PBE+D3(BJ) gives a two-dimensional crystal of skippenite (Bi2Se2Te) (space group R-3m, no. 166) (1 layer) an ionization potential of 5.9 eV.
PBEsol predicts that a (11-20)-oriented surface of Cd2Zn3S3Se2 (space group R3m, no. 160) (4.0 Å film) has an ionization potential of 6.0 eV.
PBE predicts that the (11-20) surface of CuGaTe2 (space group R-3m) (4.0 Å film) has an ionization potential of 5.2 eV.
PBE+D3(BJ) gives a two-dimensional crystal of Bi2Sb2STeSe4 (space group Pm, no. 6) (1 layer) (remark: doubtful) an ionization potential of 5.7 eV.